DFT results

KNaTiO3 (space group C2/c) by DFT-r2SCAN => slope of E_g versus pressure 24.7 meV/GPa, computed band gap volume deformation potential -1.57 eV, computed logarithmic volume derivative of the minimum direct bandgap -1.05 eV, bulk modulus 63.4 GPa
Bi2Sn3S6 (space group C2/m) by r²SCAN+rVV10 => slope of E_g versus pressure -68.8 meV/GPa, computed band gap volume deformation potential 2.51 eV, computed logarithmic volume derivative of the minimum direct bandgap 2.51 eV, bulk modulus 36.5 GPa
WF5 (space group C2/c) by r²SCAN+U+rVV10 => slope of E_g versus pressure -24.9 meV/GPa, computed band gap volume deformation potential 0.56 eV, computed logarithmic volume derivative of the minimum direct bandgap 0.34 eV, d(log moment)/d(log volume) 0.00, bulk modulus 22.4 GPa
Ba3Gd4O9 (space group R32) by DFT-r2SCAN => slope of E_g versus pressure 10.4 meV/GPa, computed band gap volume deformation potential -1.11 eV, computed logarithmic volume derivative of the minimum direct bandgap -1.11 eV, d(log moment)/d(log volume) 0.02, bulk modulus 106 GPa